Computed values

* copper selenide (Cu2Se) (space group Pn-3m): vdW-DF3-opt1 calculated energy band gap 1.69 eV [experiment: Cu2Se (cubic, Fm-3m): band gap = 1.4 eV (indirect)]
* ScGeSbTe4 (space group R3m): rVV10 min. optical phonon freq. at Γ (imag. as negative) 33.22 1/cm
* ordered Cs0.5Rb0.5KAuP (space group Pm): AK13 (remark: doubtful) hole conductivity effective mass (directional harmonic mean) 2.617 m_0
* Si2GeS6 (space group Fdd2): GAM effective mass of electrons 1.01 m_0
* half-Heusler HfCoBi: MS2 volume per atom 18.9 Å³/atom
* Ta2NbWCu2 intermetallic (space group Cmmm): MACE-MPA-0 (machine-learned potential) (remark: without LO-TO splitting) ω_max(Γ) 202 1/cm
* cesium vanadium nitride (CsVN2) (space group Fd-3m): DFT-PBEsol volume per atom 17.8 Å³/atom
* niobium hafnium carbide (Nb2HfC3) (space group Immm): DFT (r2SCAN) bulk resistivity at room temperature 23.7 μΩ-cm
* CaAgCu (space group P4/nmm): DFT-PBEsol (remark: without LO-TO splitting) ω_max(Γ) 184 1/cm
* ordered Sc0.25In0.5Al0.25N (space group C2/m): hybrid DFT (HSE06) calculated energy band gap 2.67 eV
* Ca2SiAl (space group Cmcm): hybrid DFT (HSE06) volume per atom 23.5 Å³/atom
* Cs3Rb3H3Br2Cl (space group Cm): DFT (r2SCAN) formation energy from the elements -1.18 eV per atom